Computed values

| formula | space group | case | functional | result |
|---|---|---|---|---|
| Cd3Pt4Cu | I4/mmm | - | HSE06 | N(E) within ~0.2 eV of EF 0.245 states/eV per atom |
| CsKSb₂SSe₃ | P1 | - | r²SCAN | longest Cs bond length in the first coordination shell 3.664 angstrom |
| ScCuSe₂ | P3̄m1 | - | PBEsol | formation enthalpy -1.08 eV/atom |
| BaGa₂Se₂Te₂ | Cccm | - | HISS | calculated lowest direct bandgap 2.248 eV; orientationally averaged effective hole mass (harmonic average) 0.619 m0; VRH shear modulus G 15.50 GPa; Young's modulus (Voigt–Reuss–Hill average) 38.98 GPa; VRH Poisson's ratio 0.257; longitudinal sound speed in the polycrystalline material 3.077 km/s |
| ScInN₂ | R3̄m | +0.75% biaxial strain in the (0001) plane | TASK | calculated lowest direct bandgap 2.474 eV |
| AgCuZnSiSe4 | I-4 | - | LDA | conduction-band effective mass 0.08 m0 |
| RuRhPtAl₃ | Amm2 | - | PBEsol | Debye temperature from elastic constants 469.1 K |
| V₂In | I4/mmm | -1.5% uniaxial strain along [001] | TM | mean atomic volume 15.6 Å^3/atom |
| Sn₂CGe | P3m1 | - | PBEsol | K0 75 GPa |
| Cd4HgSSe4 | R3m | - | r2SCAN+SOC | mean atomic volume 28.2 Å^3/atom |
| Pd₂InTi | P4/mmm | - | MACE-MPA-0 (machine-learned potential) | formation enthalpy -0.56 eV/atom |
| LiAg₃TiSe₄ | P4̄3m | - | LDA+U | conduction-band effective mass 1.04 m0 |
| Co₃NCl₂I | Pm | - | HSE06 | net magnetic moment μ 0.71 μ_B/atom |
| Rb₂K₃NaO₂Te | Pmm2 | - | PBEsol | conduction-band effective mass 0.38 m0 |
| La₂Ni₈PtSi | Immm | - | SevenNet-0 (machine-learned potential) | K0 133 GPa |
| Pt₄NbW₃ | I4/mmm | - | r²SCAN | mean atomic volume 15.5 Å^3/atom |